Calculated properties

Task: estimate the SevenNet-l3i5 (machine-learned potential) result for As1 Mg2 O6 Y1 (R3).
Answer: enthalpy of formation -2.39 eV atom⁻¹

Task: estimate the r²SCAN result for Au1 Ge1 Hf1 Si1 (P4/nmm).
Answer: enthalpy of formation -0.31 eV atom⁻¹

Task: estimate the vdW-DF2 result for Sb2 Se1 Sr4 (I4/mmm).
Answer: enthalpy of formation -1.23 eV atom⁻¹

Q: What does SevenNet-l3i5 (machine-learned potential) give for Ge9 Si7 (P3m1)?
A: The enthalpy of formation is 0.02 eV atom⁻¹.

Task: estimate the rev-vdW-DF2 result for InGeS3 (C2/m).
Answer: enthalpy of formation -0.46 eV atom⁻¹

Q: What does AM05 give for CaLaAgS2Se (Cmcm) (remark: doubtful: it includes the strain energy of another functional's geometry)?
A: The enthalpy of formation is -1.56 eV atom⁻¹.

Q: What does LDA give for Ge1 Se1 Te1 (P2₁/m)?
A: The enthalpy of formation is -0.11 eV atom⁻¹.

Task: estimate the RPA@PBEsol result for TaRh₂ intermetallic (Immm) (remark: doubtful: it includes the strain energy of another functional's geometry).
Answer: enthalpy of formation -0.43 eV atom⁻¹

Task: estimate the SevenNet-0 (machine-learned potential) result for Y3Ni2MnAl3 (P-62m).
Answer: enthalpy of formation -0.48 eV atom⁻¹

Task: estimate the r2SCAN+SOC result for As3 Nb2 P1 Si4 V2 (I4mm).
Answer: enthalpy of formation -0.55 eV atom⁻¹

Q: What does PBEsol give for Ba3 F8 O6 Pb1 W2 (P1)?
A: The enthalpy of formation is -2.99 eV atom⁻¹.

Q: What does r²SCAN give for ZrTi₃Bi₂P₂ (zirconium titanium bismuth phosphide) (P3m1)?
A: The enthalpy of formation is -0.91 eV atom⁻¹.

Q: What does SevenNet-0 (machine-learned potential) give for Fe3Pt2PdNi2 (Pmmm) (remark: doubtful: it relaxed to a cell whose proportions differ from the given one's by over 8%)?
A: The enthalpy of formation is -0.07 eV atom⁻¹.

Q: What does OFR2 give for Mo2 Se2 Te4 W1 (P6̄m2) (remark: doubtful: it includes the strain energy of another functional's geometry)?
A: The enthalpy of formation is -0.37 eV atom⁻¹.

Task: estimate the PBEsol result for Fe₂Te (iron telluride) (C2/m).
Answer: enthalpy of formation 0.06 eV atom⁻¹

Q: What does LDA give for NiIn₂AlO₆ (nickel indium aluminum oxide) (R3) (remark: doubtful: it includes the strain energy of another functional's geometry)?
A: The enthalpy of formation is -2.00 eV atom⁻¹.